Calculated properties

1. MgZnSe₂ (P4̄m2, tetragonal), platinum at an interstitial site (Ptᵢ), chemically ordered alloy: r2SCAN+rVV10 with HSE06 band edges (remark: a lower state may be missing; a charge may not be stable; such peaks were too low in GaN) photoluminescence peak energy for radiative recombination of a conduction-band electron with the defect in charge state +1 1.54 eV